DFT results

Formula, Space group, System, Functional, Remark, Result
KYb3Si5, Cmcm, (010) surface, r2SCAN+rVV10, -, surface energy per unit area 0.2 J/m^2
L10 VPt(100) surface, -, -, PBE, -, WF 4.7 eV
I4 Mg1 Sn1, C2/m, -, vdW-DF-cx, -, density ρ 4.81 g/cc; signed distance to the hull of all other phases (positive above) 14 meV atom⁻¹
Si with 7×10¹⁴ cm⁻³ Sb at −0.025% strain, -, -, VASP (PBEsol), -, EB 35.9 meV; root-mean-square radius 3.11 nm; carrier freezeout temperature (Tfo) 58.0 K
PbZr3Si4O16, C222, (101) surface, band alignment in G0W0 (on r2SCAN's bands), -, "G₀W₀ ionisation potential (IP) 9.52 eV; E_vac − E_CBM (G0W0, most stable face) 4.98 eV"
Al1 Cs4 Li1 O4, I-4, -, PBE, -, magnetic moment per atom 0.0 Bohr magnetons per atom
diamond (C) doped with boron to 10^18.5 cm⁻³ at a growth temperature of 1700 °C, -, -, VASP (PBEsol with hybrid band edges), "in holes, at the solubility limit", log10 doping limit (cm⁻³) 17.76
"MoS2, doped with 10^19.3 cm⁻³ P and 10^16.6 cm⁻³ O, grown at 1100 °C with anion share 0.55 and 10^−4 bar of hydrogen, annealed at 600 °C", -, -, our DFT code (r2SCAN), "hydrogen from H2 or its compound with the anion, whichever gives it the lower chemical potential", base-10 logarithm of the hole concentration per cm³ 18.68; acceptor ionization energy 0.109 eV; supersaturation in energy terms -0.0414 eV